Simulation summary

Task: estimate the r²SCAN+SOC result for the neutral point defect V(Cu) in hexagonal BaCuBi (P6_3/mmc) (24-atom cell, from the pure elements).
Answer: E_f -0.2 eV

Q: What does PET-OMAD-S+D3(BJ) (machine-learned potential) give for a neutral Si-on-Hf antisite (site 3 of 4) in HfSiC2 (P3m1) (48-atom cell, from the pure elements)?
A: The E_f is -0.1 eV.